{"formula": "HfO2/SiO2 on Si(110)", "case": "O atom (bonded to 1 Si at 1.63 Å and 1 Hf at 1.91 Å with an angle of 163°; 5.1 Å from the defect's centre; at the SiO2/HfO2 interface nearest the channel's lower face) at interstitial H (charge -1; 0.6 Å into the amorphous SiO2 from the SiO2/HfO2 interface nearest the channel's lower face) in a stack", "xc": "PBEsol ΔSCF on HSE06 geometries", "remark": "atoms' shifts narrowly missed their lab check; one small model of the interface", "O 1s core-level shift (CLS) referenced to the mean binding energy within the a-SiO2 on the channel's upper side in the absence of the defect [eV]": -0.73, "initial-state part of the O 1s shift relative to the mean line inside the amorphous SiO2 on the channel's upper face without the defect [eV]": -0.21, "final-state contribution to the O 1s core-level shift, referenced to the mean line in the defect-free amorphous SiO2 on the channel's upper face [eV]": -0.52}